PET-OMat-S (machine-learned potential) gives a (111) slab of cuprite (Cu₂O) (slab thickness = 7.3 Å) a surface energy of 0.8 J/m².